DFT results

- HfMnAu4 (C2/m, monoclinic): PBEsol+SOC net moment 0.71 μB/atom
- VSnS2Se2 (P-3m1, trigonal), -1% biaxial strain in the (0001) plane: DFT (LDA) net moment 0.16 μB/atom
- Dy2AsO2 (I4/mmm, tetragonal), on the lattice of Sc2AsO2: DFT-PBEsol net moment 2.03 μB/atom
- CaFe2Si2 (I4/mmm, tetragonal), +1% uniaxial strain along [100]: PBEsol+SOC net moment 0.56 μB/atom
- MnNi3Ga2 (P-3m1, trigonal), -0.75% biaxial strain in the (0001) plane: DFT-PBEsol net moment 0.64 μB/atom
- Fe3Ga (Immm): hybrid DFT (HSE06) net moment 2.18 μB/atom
- MnIrCoGe (F-43m, cubic), at 12 GPa: DFT (LDA) net moment 1.26 μB/atom
- Co3Ni5 (P2/m, monoclinic): DFT (r2SCAN) net moment 1.15 μB/atom
- CuSe2O5 (C2/c): HSE06+D3(BJ) (remark: not the ground state) net moment 0.12 μB/atom
- Cu2SiO4 (I-42d, tetragonal): WC net moment 0.14 μB/atom
- CoNi2Ga (P4/mmm): mBEEF net moment 0.54 μB/atom
- Cs2RhClBr5 (I4mm): AM05 net moment 0.12 μB/atom
- Ba2MnZn2As2O2 (I4/mmm, tetragonal), +1% biaxial strain in the (001) plane, other dimensions held: hybrid DFT (HSE06) net moment 0.55 μB/atom
- Ti2NiGa (P4/mmm, tetragonal), on the lattice of Sc2NiGa: DFT (r2SCAN) net moment 0.57 μB/atom
- Mn3Si (Fm-3m, cubic): AM05+SOC (remark: doubtful) net moment 0.28 μB/atom
- Sr2Fe2OS2Br2 (I4/mmm, tetragonal): DFT (r2SCAN) net moment 0.87 μB/atom